We ran DFT (PBEsol) on Ta₃CN₂ [Amm2, no. 38] (remark: doubtful: the average over energy may be far from the value at the Fermi level itself, and can even change the other way) and found that its electronic density of states near the Fermi level (within about 0.2 eV) is 0.221 states/eV per atom.

When Ge₂Si₃C₃Sn₂ [P3m1, no. 156] is calculated with DFT-LDA (remark: doubtful: it includes the strain energy of another functional's geometry), the ΔHf is 0.53 eV per atom.